Computed values

PBE0-D3(BJ)/SMD//B3LYP-D4 predicts that the cleavage of the Al–P bond by HBr in water for the Al(OH)₂(H₂O)-PH₂ cluster model of AlP (3 further explicit waters, etchant at 1 mol/L, its parts already together, a path on which the metal first binds the new group) (remark: this method missed its lab check; includes the metal's uptake of water; the metal may hold too few waters) has a ΔGRC relative to isolated reactants (T = 25 °C) of -27.5 kJ/mol, a relative Gibbs free energy of transition state 1 (H transfer, 25 °C, separated reactants = 0) of 3.9 kJ/mol, a ΔG(INT1) relative to the separated reactants, bond intact and no new ligand but water on the metal, 25 °C of -65.9 kJ/mol, a Gibbs free energy of TS2 (Al–Br bond formation) relative to the separated reactants at 25 °C of -30.6 kJ/mol, a Gibbs free energy of the second intermediate (bond intact, new non-water ligand on the metal) relative to the separated reactants at 25 °C of -51.3 kJ/mol and a relative Gibbs energy of the post-reaction complex (25 °C, separated reactants as zero) of -81.7 kJ/mol.

DFT (r2SCAN) predicts that an In atom (bonded to 5 O; 3.96 Å from the defect) at interstitial H (charge -1; as H on metal; nearest metals Ga at 1.7 Å, In at 1.9 Å, Ga at 2.9 Å, Ga at 3.0 Å and In at 3.5 Å) in In-Ga-O in the amorphous phase (In:Ga at. ratio 1:1) (remark: not checked against measurements; a learned potential made the glass; usually not the lowest form at this charge; without the cell's charged background, about 0.2 eV higher per unit of positive charge; with the core hole its sign may differ) has an initial-state chemical shift of the In 1s binding energy from its mean in the defect-free film of -0.14 eV and an initial-state In 1s core-level binding energy shift relative to the same atom in the defect-free structure of -0.01 eV.

DD-PBE0 on HSE06 geometries predicts that a nitrogen–titanium defect pair (Nᵢ–Ti_Si) in 4H-carborundum (4H polytype, charge 0, spin 1/2, on the quasi-cubic site of Si, about Cs symmetry, nucleus: Si with 1 N at 1.67 Å and 3 C at 1.85 to 1.86 Å, 1.67 Å from the atom with the most spin) has a site spin magnetisation (Voronoi-cell integration) of 0.004 electrons.

optB88-vdW//rev-vdW-DF2 gives an adlayer of CH3CH(CH2)CH3 on Al/Ru-terminated RuAl(110) (1.01 nm² cell) (remark: not checked against measurements; a forced packing, past saturation) an average formation energy per adsorbate with respect to CH₄ and H₂ gases, 5.9 adsorbates/nm² of 2.81 eV, an average formation energy per adsorbate with respect to CH₄ and H₂ gases, 6.9 adsorbates/nm² of 3.70 eV and an average formation energy per adsorbate with respect to CH₄ and H₂ gases, 7.9 adsorbates/nm² of 4.85 eV.

rev-vdW-DF2 gives the band of the Ga-O stretch of O bonded to Ga and Hf (mixed with the Hf-O stretch of O bonded to Ga and Hf; one mode per cell) at the reacting site after the step O-H* + HfCl4 → O-HfCl3* + HCl on a-InGaZnO₄ (6.9 OH/nm²) (1.2 nm² cell) (remark: one small patch, and a learned potential made the glass; the product may have lower forms) an average length of the bonds undergoing the stretching vibration of 1.852 Å.

DFT (r2SCAN) predicts that Pd (Fm-3m) (in tension along [100], other stresses relaxed) (remark: a lower, probably false magnetic state was set aside) has a volume strain εV in tension at ε = 1% of 0.1 %, a volume strain εV in tension at ε = 2.5% of 0.4 % and a volume strain εV in tension at ε = 5% of 0.8 %.

DFT (r2SCAN) gives a sulfur–manganese defect pair (S_N–Mn_Ga) in gallium mononitride (GaN) (net spin 4 μB at charge +1 and 5 μB at charge 0, in a metastable form at charge +1) (remark: such energies were too low in their lab check) a classical (Franck-Condon) emission energy for radiative electron capture at charge +1 of 0.73 eV, a Franck-Condon photoionization energy for electron release from charge 0 of 1.94 eV, a vertical photoluminescence energy for hole capture at charge 0 of 0.43 eV and a vertical photoionisation energy for hole release from charge state +1 of 1.64 eV.

hybrid DFT (HSE06) predicts that an oxygen–hafnium defect pair (Oᵢ–Hf_Ga) in monoclinic gallium sesquioxide (charge 0, spin 1/2, on the Ga site with 6 O at a mean 2.00 Å, about C1 symmetry, nucleus: Hf with 7 O at 2.04 to 2.22 Å, part of the defect, 2.08 Å from the atom with the most spin) (remark: this charge is never the stable one; the isotropic part lacks core polarization) has a Hf-177 isotropic HFCC of -28.2 MHz and an axial part (A∥ − A_iso)/2 of the ¹⁷⁷Hf hyperfine tensor of -0.74 MHz.

r²SCAN+rVV10 predicts that a 4-atom antimony cluster supported on β-Si₃N₄(101̄0) bearing 4.5 NH₂ and 4.5 NH per square nanometre (lowest heaped or upright form) has a minimum intra-cluster Sb-Sb bond length of 2.81 Å, a shortest bond length to surface H of 3.07 Å, a net atomic charge summed over the cluster, Bader method of 0.05 e, a total Hirshfeld spin moment of the cluster of 0.0 μ_B and a metal–support adhesion energy of the whole cluster, with the free cluster held in its adsorbed shape (positive if bound) of 0.73 eV.

r²SCAN on r²SCAN+rVV10 geometries gives 2H-WSe2 (P63/mmc) with S on 2.08% of the Se sites (6.7×10²⁰ cm⁻³) (bulk layered crystal, periodic array of neutral dopants, at the undoped r2SCAN+rVV10 lattice, no spin-orbit coupling) (remark: the same calculation in HSE06 missed its lab check) a theoretical energy gap change due to doping, between the band edges of host character of 0.001 eV.

ωB97M-V/SMD//B3LYP-D4 predicts that the aqueous cleavage of the Si-O bond of Si(CH2CH2CF3)(CH3)2-OSiH3 (a cluster model of a silylated oxide or low-k film) by OH⁻ (3 further explicit waters, etchant at 1 mol/L, associative path) (remark: this method missed its lab check) has an Eel(reactant complex) − Eel(separated reactants) of -29.7 kJ/mol, an electronic energy of transition state 1 (silicon–oxygen bond formation) referenced to the infinitely separated reactants of -3.9 kJ/mol, an electronic energy of the adduct intermediate relative to the separated reactants of -17.1 kJ/mol, a ΔE_elec of the Si–O bond-breaking transition state TS2 vs. separated reactants of -13.5 kJ/mol and a product complex (PC) electronic energy relative to infinitely separated reactants of -72.1 kJ/mol.

PBEsol on HSE06 geometries predicts that Ti on Zr's site in monoclinic ZrO2 (P21/c) (charge -1, spin 1/2, about C1 symmetry, nucleus: Zr with 7 O at 2.06 to 2.29 Å, 3.43 Å from the atom with the most spin) has a site spin magnetisation (Voronoi-cell integration) of 0.009 electrons.

PBEsol on r²SCAN geometries gives Cd migration by the vacancy mechanism in TiAlN2 (I41/amd) (an ordered alloy, on N's site, paired with a vacancy of N) (remark: not checked against measurements) a solute–vacancy binding enthalpy at 0 K (positive when the pair is bound) of 1.01 eV.

DFT (PBEsol) gives a random distribution of Ni on the Si sublattice of dinickel silicide (Ni₂Si) (No. 62) (12.0 per 100 lattice sites, or 36% of the Si sites, begun with parallel moments) (remark: a cell changed shape, which a film might not allow) a d_min(Si–Si) of 2.72 Å, a smallest separation between any silicon atom and its nearest nickel neighbour of 2.26 Å and a d_min(Ni–Ni) of 2.34 Å.

hybrid DFT (HSE06) predicts that B_C + H near the 4H-SiC/SiO₂ interface (polar faces) (3.8 Å into the 4H-SiC from interface 1, the Si face, (0001), of 4H-SiC against SiO2) (remark: one site in one model; the passivant doesn't stay bonded at the defect; this method missed its lab check) has a thermodynamic transition level ε(0/-2) relative to the 4H-SiC valence band maximum of 2.85 eV.

hybrid DFT (HSE06) gives hydrogen at an interstitial site near the junction of orthorhombic-phase HfO₂(100) and amorphous SiO₂ (2.8 Å into the amorphous SiO2 from interface 2, bonded to 1 O at charge +1, bonded to 1 Hf + 1 Si at charge -1) (remark: one site in one model; its depth differs with its charge; this method missed its lab check) an effective U for charge state 0 of -3.91 eV.

DFT (r2SCAN) predicts that C on O's site next to Y on Hf's site in monoclinic HfO2 (P21/c) (charge +2, at a 3-fold site of O, C1 symmetry, local vibrational mode: the 2nd highest of 2, mainly a stretch of O-C) (remark: its lab check passed, but had no case like this) has a harmonic isotope shift ν(¹³C) − ν(¹²C) for substitution of the defect C atom of -21.5 cm^-1 and a ¹⁶O → ¹⁸O isotope shift of the harmonic frequency for an O atom 1.43 Å from the defect C atom of -14.2 cm^-1.

r²SCAN ΔSCF predicts that a scandium–nitrogen defect pair (Sc_Hf–N_O) in hafnium zirconate (HfZrO₄) (No. 7) (polar orthorhombic phase, Hf and Zr in alternate (001) planes, charge +2, on the O site with 2 Hf at 2.04 to 2.13 Å and 1 Zr at 2.17 Å, atom: N with 2 O at 1.47 Å, 1 Sc at 2.09 Å and 1 Hf at 2.26 Å, part of the defect) (remark: such values missed their lab check) has a N 1s binding energy minus that of nitrogen substituting for oxygen in charge state -1 of 5.74 eV, an initial-state contribution to the N 1s core-level shift relative to substitutional N on the O site in charge state -1 of 5.12 eV and a final-state component of the N 1s CLS (vs. N_O with q = -1) of 0.62 eV.

RPBE on r²SCAN geometries predicts that calcium diffusing by the vacancy mechanism in Ti₂AlC (No. 194) (on Al's site, paired with a vacancy of Al) (remark: the same calculation in r2SCAN missed its lab check; a structure wasn't relaxed in its final electronic state; diffusion in real samples may be far faster) has a Q with thermal equilibrium vacancies (relative to bulk Al) of 3.53 eV.

HISS gives a gallium monovacancy in gallium monophosphide (GaP) (net spin 3 μB at charge 0 and 2 μB at charge -1) (remark: the spin is unsure; this method missed its lab check) a (−/0) acceptor level above the valence band of 0.73 eV and a (−/0) acceptor level below the conduction band of 1.81 eV.

DFT (r2SCAN) predicts that an O atom (bonded to 4 In; 2.82 Å from the defect) at an O vacancy holding one H (charge +1; as H on metal; the missing O was bonded to 4 In; nearest metals In at 2.0 Å, In at 2.3 Å, In at 2.4 Å, In at 2.8 Å and In at 4.0 Å) in amorphous In₂O₃ (a-In₂O₃) (remark: such values missed their lab check; a learned potential made the glass) has a ¹⁷O quadrupole coupling constant (C_Q) of -2.29 MHz and a η (EFG) of 0.40.

DFT (r2SCAN) gives a Zn atom (bonded to 4 O; 2.87 Å from the defect) at an O vacancy with one H 4.6 Å away (charge -1; as H on metal; the missing O was bonded to 3 In and 1 Zn; the metals nearest to the vacant site are In at 1.7 Å, In at 2.3 Å, In at 2.5 Å, In at 2.5 Å and Zn at 3.5 Å) in In-Zn-O in the amorphous phase (In:Zn at. ratio 1:1) (remark: not checked against measurements; a learned potential made the glass; it may ionize in a larger cell; metals trap two of the electrons, and in HSE06 such forms are almost never as stable as charge +1; without the cell's charged background, about 0.2 eV higher per unit of positive charge; with the core hole its sign may differ) an initial-state chemical shift of the Zn 1s binding energy from its mean in the defect-free film of -0.10 eV and an initial-state Zn 1s core-level binding energy shift relative to the same atom in the defect-free structure of -0.07 eV.

DFT (r2SCAN) predicts that a Ga atom (neighbours O at 1.83, 1.85, 1.89 and 1.94 Å; nearest metal Ga at 3.13 Å; 4.45 Å from the defect) at an O vacancy (charge +1; the missing O was bonded to 2 Ga and 1 Zn; nearest metals Ga at 1.7 Å, Ga at 2.5 Å, Zn at 2.6 Å, Ga at 2.9 Å and Ga at 3.5 Å) in amorphous In-Ga-Zn oxide (In:Ga:Zn = 1:4:1) (remark: not checked against measurements; a learned potential made the glass; it may ionize in a larger cell; this method's Ga and In couplings were 30 to 70% too small in two measured radicals; the isotropic part lacks core polarization; this form is never the stable one in HSE06) has a Ga-69 isotropic HFCC of 183 MHz, a ⁶⁹Ga hyperfine tensor eigenvalue closest to zero of 179 MHz, a ⁶⁹Ga HFC tensor principal value of intermediate magnitude of 179 MHz and a ⁶⁹Ga hyperfine tensor eigenvalue of greatest magnitude of 191 MHz.

rev-vdW-DF2//r²SCAN+rVV10 predicts that the reaction La(HCOO)3* → La vacancy + La(HCOO)3(g) at a top La atom (originally bonded to 8 Cl) on (101̄0)-oriented LaCl₃ surface (1.96 nm² cell) (remark: not checked against measurements) has an energy required for desorption of the etch product of 4.49 eV.